ScZrRu3Ni3 (P-4m2, no. 115)
functional: MACE-MPA-0 (machine-learned potential)
Hill-averaged shear modulus GH: 66.23 GPa
polycrystalline Young's modulus (Hill): 175.2 GPa
c11: 211.1 GPa
c12: 132.4 GPa
c13: 144.6 GPa
c33: 221.6 GPa

ordered Sb2Se0.25S2.75 (Pm, no. 6)
functional: PBE+D3(BJ)
electron effective mass: 0.48 m₀

InTe (indium monotelluride) (Fm-3m, no. 225), (110) slab, 20.0 Å slab
functional: PBE
E_surf: 0.30 J/m2

H4SnN2F2 (C2/m, no. 12), freestanding sheet, 1L
functional: r2SCAN+D3(BJ)
thickness excluding van der Waals radii: 4.164 Å
lattice parameter a: 3.277 Å
unit-cell edge length b: 10.36 Å

ordered In0.5Al0.5N (P3m1, no. 156), nitrogen-site silicon (next to 3 Al and 1 In), +1.6% biaxial strain in the (0001) plane (indexed on the ordered cell), 25% Si doping
functional: PBE+D4
calculated E_LUMO − E_HOMO: 0.000 eV

ordered PtGe0.5Si0.5, (100)-oriented film, around 7 Å in thickness, indices relative to the ordered structure's axes, outermost Ge exchanged for Sn
functional: PBEsol
density of states within about 0.2 eV of the Fermi energy: 0.385 states/eV per atom

AlB3N3P (Cm, no. 8), (010) slab, 5.6 Å slab
functional: PBEsol
electron affinity (EA): 3.73 eV

TiSnSe4 (P-3m1), under +1% of biaxial strain in the (0001) plane
functional: r2SCAN
density of states within about 0.4 eV of the Fermi energy: 0.192 states/eV per atom

IrCo3Si4 (R3)
functional: GFN1-xTB (tight binding)
c44: 67.43 GPa
ν_VRH: 0.337

CaAl2C2 (P2/m, no. 10), (110) slab, 5.0 Å slab
functional: PBE
average nearest-neighbor distance: 2.050 Å
film thickness (nucleus to nucleus): 3.133 Å
shortest nearest-neighbor distance: 1.882 Å

rock-salt NaCl (Fm-3m), (110) surface, 7.9 Å film
functional: PBE
electron affinity (EA): 2.03 eV
observed: NaCl (Fm-3m): electron affinity = 0.5 eV (single crystal, from Ag vacuum threshold minus Ag contact barrier, internal photoemission threshold)

rock salt tin selenide, (001) slab, 12.0 Å slab
functional: r2SCAN
remark: doubtful: it includes the strain energy of another functional's geometry
E_surf: 0.10 J/m2

ordered Si0.5Sn0.5 (P63mc, no. 186)
functional: PBEsol
remark: doubtful: the gap is so narrow that the bands may be crossed or inverted
calculated Eg^dir: 0.119 eV

ScBiSb2Te6, neutral Te vacancy (site 4 of 6) in a sheet, 20-atom cell
functional: r2SCAN
remark: doubtful
IP: 4.81 eV

Ge2BiSbTe5 (R3m, no. 160)
functional: r2SCAN+rVV10
calculated largest eigenvalue gap in the neighborhood of the Fermi level: 0.296 eV
calculated E_LUMO − E_HOMO: 0.296 eV

YVAs4 (Pmn21), (100) surface, 3.5 Å film
functional: LDA
density of states within about 0.2 eV of the Fermi energy: 0.913 states/eV per atom